Simulation summary

Compound  Space group  System  Method  Remark  Result  expt.
NbInS₂  P-6m2  -  DFT-PBE  -  atomic volume 21 Å³ per atom  -
RbV₂O₅  Pmmn  -  DFT-HSE06  -  theoretical VBM–CBM gap 1.2 eV  -
ScIn3N4  P3m1  +1.6% biaxial strain in the (0001) plane  PET-MAD-S 1.6 (machine-learned potential)  -  atomic volume 16 Å³ per atom  -
Sc₂BiCoO₆  Cc  -  PBE+U  -  a-axis lattice constant 9.749 Å; b-axis lattice constant 5.927 Å; cell parameter along the c axis 9.769 Å; ∠(a, c) of the conventional cell 111.9 deg  -
ordered WSe₀.₅Te₁.₅  Imm2  Imm2 order with 29% unlike pairs  r²SCAN+rVV10  doubtful: it includes the strain energy of another functional's geometry  relative energy taking the Imm2 atomic ordering with 36% unlike-species pairs as zero -2.875 meV/atom  -
GeBiSbTe4  C2/m  -1% biaxial strain in the (010) plane  DFT (LDA)  doubtful: the average over energy may be far from the value at the Fermi level itself, and can even change the other way  N(E) within ~0.4 eV of EF 0.442 states/eV per atom  -
Fe2O3  R-3c  +2% uniaxial strain along [11-20], other dimensions held  DFT-PBE  -  magnetic moment per atom 0.4 μB/atom  unstrained Fe2O3 (α (hematite), R-3c): saturation moment per atom 0.002 μB (in a saturating field, along perpendicular to [111], weak ferromagnetic moment of canted antiferromagnet)
TiWZrC₂  R3m  -  DFT-PBEsol  -  N(E) within ~0.2 eV of EF 0.317 states/eV per atom  -
Cd2SSe  R3m  -  DFT-PBEsol  -  effective mass of electrons 0.07 m_0  -
In₂AlAs₂Sb  Imm2  -  revPBE  without LO-TO splitting  maximum zone-center phonon frequency (no LO-TO splitting) 318 1/cm  -
L12 Ni3Pt  Pm-3m  -  DFT-r2SCAN  -  N(E) within ~0.2 eV of EF 1.225 states/eV per atom; spin polarisation near the Fermi level -75.55 %; modulus of rigidity (Hill average) 93.56 GPa; Young's modulus E in the Hill approximation 246.4 GPa; single-crystal elastic constant C11 321.7 GPa; single-crystal elastic constant C12 175.3 GPa  -
ordered Hf₀.₅Zr₀.₅O₂  Cmmm  -  DFT (LDA)  doubtful  effective mass of electrons 0.82 m_0  -